Computed values

Calculations on cubic NaMnTe2 (space group Fd-3m) with DFT (r2SCAN) yield a density of 5.16 g/cm³, an energy above competing phases of 60 meV/atom, a cohesive energy of 2.91 eV/atom and a states at Fermi level of 0.52 per eV per atom. When NaMnTe2 (P3m1) is measured, the density is 4.068 g/cm³ (single crystal, X-ray density, single-crystal X-ray diffraction).
Calculations on orthorhombic AsOF3 (space group Imm2) with r2SCAN+D4 yield a density of 3.37 g/cm³ and an energy above competing phases of 240 meV/atom.
With DFT (r2SCAN), we obtain for trigonal Li2Cu(CN)3 (space group P3m1) a density of 2.21 g/cm³, an energy above competing phases of 299 meV/atom and a cohesive energy of 5.05 eV/atom.
With DFT (r2SCAN), we obtain for rhombohedral Na2AuH3 (space group R-3m) a density of 4.83 g/cm³ and a cohesive energy of 2.35 eV/atom.
Calculations on PbAu2S2 (space group P41212) with DFT (r2SCAN) yield a density of 8.88 g/cm³, an energy above competing phases of 6 meV/atom and a cohesive energy of 3.44 eV/atom.
Calculations on hexagonal OsAl2 (space group P6422) with DFT (PBE) yield a density of 9.56 g/cm³ and a cohesive energy of 5.62 eV/atom.
Calculations on monoclinic CaMnScO4 (space group C2) with r2SCAN+U+rVV10 yield a density of 4.30 g/cm³ and an energy above competing phases of 23 meV/atom.
With DFT (r2SCAN), we obtain for tetragonal YMn4Th3N8 (space group P4/mmm) a density of 9.05 g/cm³, an energy above competing phases of 9 meV/atom, a cohesive energy of 5.95 eV/atom and a states at Fermi level of 0.13 per eV per atom.
With r2SCAN+rVV10, we obtain for CuGaI4 (space group Pc) a density of 5.02 g/cm³, an energy above competing phases of -22 meV/atom and a cohesive energy of 2.61 eV/atom.
With r2SCAN+U, we obtain for orthorhombic RbBaNiO3 (space group Cmce) a density of 5.08 g/cm³ and an energy above competing phases of -20 meV/atom.
With DFT (r2SCAN), we obtain for orthorhombic ScMgGe (space group Pnma) a density of 4.02 g/cm³, an energy above competing phases of 33 meV/atom, a cohesive energy of 3.81 eV/atom and a states at Fermi level of 0.53 per eV per atom.
Calculations on rhombohedral NaSr2NI2 (space group R-3m) with DFT (r2SCAN) yield a density of 4.51 g/cm³ and a cohesive energy of 3.32 eV/atom.
Calculations on Mg3MoRhH15 (space group R3) (no spin) with DFT (r2SCAN) yield a density of 2.82 g/cm³ and a cohesive energy of 2.77 eV/atom.
With DFT (r2SCAN), we obtain for orthorhombic Ni3Bi2S2 (space group Pmmn) a density of 8.56 g/cm³, an energy above competing phases of 23 meV/atom, a cohesive energy of 3.79 eV/atom and a states at Fermi level of 0.29 per eV per atom. In the lab, Ni3Bi2S2 (parkerite, Pmc21) shows a density of 8.4 g/cm³.
Calculations on orthorhombic GdPdGa2 (space group Cmcm) with DFT (r2SCAN) yield a density of 8.99 g/cm³, an energy above competing phases of -24 meV/atom, a cohesive energy of 4.27 eV/atom and a states at Fermi level of 0.42 per eV per atom.
With r2SCAN+rVV10, we obtain for tetragonal UTiSi (space group P4/nmm) a density of 8.69 g/cm³, a cohesive energy of 5.61 eV/atom and a states at Fermi level of 1.47 per eV per atom.